BaSn intermetallic (space group Cmcm, no. 63), (001)-oriented surface, 7.1-Å-thick slab; DFT (PBE); mean nearest-neighbour distance 3.296 angstrom; slab thickness between the outermost nuclei 4.857 angstrom; minimum atomic pair distance r_min 2.927 angstrom
(11-20) GaAlAsSb surface (space group P3m1, no. 156), 6.3-Å-thick slab; r2SCAN meta-GGA; E_vac − E_VBM 5.29 eV
Al3PAs2 (space group P3m1), (11-20) surface, 8.0 Å film; DFT (PBE); conduction band minimum below the vacuum level 4.25 eV
tin silicide (SnSi3) (space group P-6m2, no. 187), neutral vacant Sn site (VSn), cell size N_atoms = 32; LAK; N(E) within ~0.4 eV of EF 0.126 states/eV per atom
(111) L12 Ni3Fe surface (space group Pm-3m, no. 221), 4.0-Å-thick slab; DFT-LDA (remark: doubtful: it includes the strain energy of another functional's geometry); specific surface energy 2.96 J m⁻²
BiSbSe3, two-dimensional structure; LAK; E_vac − E_VBM 5.80 eV
scandium iridium silicide (Sc4Ir7Si6) (space group Im-3m, no. 229), substitutional Hf impurity at the Sc site (HfSc), 1/8 substitution; DFT (PBEsol); ΔE_sub 0.10 eV
LaYPd5Zn5 intermetallic (space group P3m1, no. 156), substitutional Al impurity at the Zn site (AlZn) (site 3 of 3), 1/15 substitution; PET-MAD-S 1.6 (machine-learned potential); ΔE_sub -0.18 eV
(110) TiSiO4 surface (space group I4_1md, no. 109), 8.8-Å-thick slab; DFT (PBE); specific surface energy 0.52 J m⁻²
In4PAsSb2 (space group I-4, no. 82), substitutional Se impurity at the Sb site (SeSb) (site 1 of 2), 1/8 substitution; r2SCAN meta-GGA; unit-cell parameter a 6.337 angstrom; unit cell dimension c 12.32 angstrom; average bond length at the dopant site (4 nearest neighbors) 2.809 angstrom; relative change in volume per atom 0.096 %
Si2GeSn (space group R3m), B substituting for Si (next to 1 Ge and 3 Sn), 1 in 14; r2SCAN meta-GGA; unit-cell parameter a 4.040 angstrom; unit cell dimension c 19.98 angstrom; average bond length at the dopant site (4 nearest neighbors) 2.231 angstrom; relative change in volume per atom -3.037 %
wurtzite CdS; HSE06@PBE; computed largest energy gap near the Fermi level 2.178 eV; computed electronic gap between occupied and empty levels 2.178 eV [expt.: band gap 2.4 eV (295 K)]
gallium aluminum antimonide (GaAlSb2) (space group P-4m2, no. 115); PET-OMat-S (machine-learned potential); modulus of rigidity (Hill average) 29.55 GPa; polycrystalline Young's modulus (Hill) 73.59 GPa; elastic stiffness constant C11 92.33 GPa; elastic stiffness constant C12 17.96 GPa; elastic stiffness constant C13 34.25 GPa; elastic stiffness constant C33 75.39 GPa
Al4PSbAs2 (space group Pm); DFT (PBEsol); HV (empirical estimate) 5.657 GPa; polycrystalline P-wave velocity 5.769 km/s; S-wave velocity of the polycrystalline material 3.229 km/s; Debye temperature ΘD from the average sound velocity 372.5 K
GaAlNAs (space group P3m1, no. 156); DFT (PBEsol); volume 16.1 Å3/atom
tungsten oxide (WO3) (space group Im-3, no. 204), substitutional Nb impurity at the W site (NbW), 25% Nb-doped; DFT (PBE); computed largest energy gap near the Fermi level 0.998 eV; computed electronic gap between occupied and empty levels 0.000 eV [expt.: undoped WO3 (γ, monoclinic I): band gap 2.6 eV (298 K)]
LuScPCl (space group R3m); DFT (PBEsol); volume 19.7 Å3/atom
(11-20) GaAlPSb surface (space group R3m, no. 160), 8.3-Å-thick slab; DFT (PBE); specific surface energy 0.46 J m⁻²
rock-salt ScN (space group Fm-3m), (001) surface, 11.3 Å film; DFT (PBE); conduction band minimum below the vacuum level 3.52 eV
gallium aluminum phosphide (GaAl4P5) (space group Cm, no. 8), neutral vacant P site (VP) (site 2 of 5), cell size N_atoms = 30; HSEsol; computed largest energy gap near the Fermi level 1.071 eV; computed electronic gap between occupied and empty levels 0.000 eV
Cd3F2Br4 (space group I4/mmm, no. 139); PBE+D4; electron effective mass 0.26 mₑ
tantalum tungsten telluride (TaWTe4) (space group P-6m2, no. 187), substitutional I impurity at the Te site (ITe) (next to 3 W), 25% I-doped; DFT-LDA; N(E) within ~0.4 eV of EF 0.830 states/eV per atom
CuAu-I ordered InGaAs2 (space group P-4m2), Mg substituting for In, 1 in 8; DFT (PBEsol); unit-cell parameter a 4.136 angstrom; unit cell dimension c 5.923 angstrom; average bond length at the dopant site (4 nearest neighbors) 2.566 angstrom; relative change in volume per atom -0.602 %
Bi2Sb4Te9 (space group Cm), sheet, 1 layer; r2SCAN+D3(BJ); mean nearest-neighbour distance 3.033 angstrom; z_max − z_min of the atomic positions 7.483 angstrom; unit-cell parameter a 4.295 angstrom; unit cell dimension b 22.36 angstrom